First-principles data

Crystal & Case & Method & Remark & Result \\
\hline
a-InGaZnO$_4$ with a surface OH coverage of 6.9 per nm² & reaction O-H* + Ru(tmm)(CO)3 → O-Ru(CO)3(tmm·H)* (Ru(tmm)(CO)3 = tricarbonyl(trimethylenemethane)ruthenium), in-plane cell area 1.16 nm², pressure of the gas 10 Pa & transition-state theory on HSE06-D3(BJ)//r²SCAN+rVV10 & r2SCAN+rVV10 missed its lab check on sticking probabilities; a lower path may exist; one patch of a glass that a learned potential made; the product can fall back, so it assumes a further step that takes 1 s; the saddle may be that of another motion; the slab has a lower form & log₁₀ of the net reaction rate per surface site (s⁻¹) at 150 °C, side reactions ignored -6.6; log₁₀ of the net reaction rate per surface site (s⁻¹) at 250 °C, side reactions ignored -8.0; log₁₀ of the net reaction rate per surface site (s⁻¹) at 350 °C, side reactions ignored -8.9; log₁₀ of the net reaction rate per surface site (s⁻¹) at 450 °C, side reactions ignored -9.5 \\
the gas-phase ion-pair formation e⁻ + Ir(allyl)(CO)3 → Ir(CO)3⁻ + allyl⁺ + e⁻ & - & ωB97M-V//ωB97X-D3(BJ) & not checked against measurements & thermodynamic energy threshold E$_{thr}$ at 0 K 8.48 eV \\